DFT results

DFT (LDA) gives Mg2ZnAl (space group Pm) a theoretical energy band gap of 0.0 eV.

SevenNet-l3i5 (machine-learned potential) predicts that potassium hexafluoroaluminate (space group Fm-3m) (biaxial ε∥ = +2%, (001) plane) has a volume per atom of 17 Å^3/atom.

DFT-r2SCAN predicts that X2 phase yttrium orthosilicate (biaxial ε∥ = +2%, (001) plane) has an E(ε) − E(0) of 7.112 meV atom⁻¹ and an average in-plane normal stress (+ tensile, − compressive) of 4.443 GPa.

DFT-PBEsol predicts that Be4Zn2Se5Te (space group P3m1) (-0.5% biaxial strain in the (0001) plane) has a volume per atom of 19 Å^3/atom.